Computed values

Ti4Si3Ge (P2/m, No. 10) by PBEsol -> electronic DOS in a window of about ±0.2 eV centered on the Fermi energy 0.518 states/eV per atom
rock salt aluminum phosphide (Fm-3m, No. 225) by optB88-vdW -> cell volume per atom 16.5 Å^3/atom
Ba3HfTi2O9 (Cmmm, No. 65) by PBE -> formation energy from the elements -3.18 eV per atom
Mn2CoNi (P4/mmm, No. 123), under +3.6% shear between [100] and [001] by PBEsol -> average nearest-neighbor distance 2.429 Å, minimum first-shell distance around Ni 2.448 Å, maximum first-shell Ni–neighbour separation r_max 2.507 Å
Pb3MgS4 (R-3m) by LDA -> calculated E_g 0.22 eV
Hg3CdS2Te2 (P4/mmm, No. 123), external pressure of 1.5 GPa by PBE -> unit cell dimension a 4.134 Å, cell parameter along the c axis 11.68 Å, D_calc 8.598 g/cm3, average nearest-neighbor distance 2.850 Å, minimum first-shell distance around S 2.753 Å, maximum first-shell S–neighbour separation r_max 3.088 Å
TaNb4VN6 (P-6, No. 174) by r²SCAN -> cell volume per atom 11.1 Å^3/atom
Ba3ZrSn2O9 (P-3m1, No. 164) by rigid-ion Morse (force field) -> arithmetic mean of the Voigt and Reuss shear moduli 94.83 GPa, E_Hill 237.9 GPa, elastic constant C11 286.3 GPa, elastic constant C12 97.68 GPa, elastic constant C13 99.81 GPa, elastic constant C33 284.6 GPa